DFT results

## H in place of one Mo atom 1.1 Å below the Si-terminated tetragonal MoSi2(112) surface, H sits at the side of the vacancy, whose formation is included
rev-vdW-DF2 results
remark: this method missed its lab check on pure metals; metastable, as the impurity lies lower away from the site
substitution energy (H taken from gaseous ½ H2, Mo returned to solid Mo): 2.98 eV
segregation energy (from the like site 5.0 Å deep, negative if this site is favored): -0.87 eV

## B in place of one Ti atom 2.8 Å below the Si/Ti-terminated C54-TiSi2(131) surface, axes a < b < c, B relaxes off the site
rev-vdW-DF2 results
remark: this method missed its lab check on pure metals; a host atom moved far off its site; metastable, as the impurity lies lower away from the site
substitution energy (B taken from gaseous BH3 minus 3/2 H2, Ti returned to solid Ti): 2.93 eV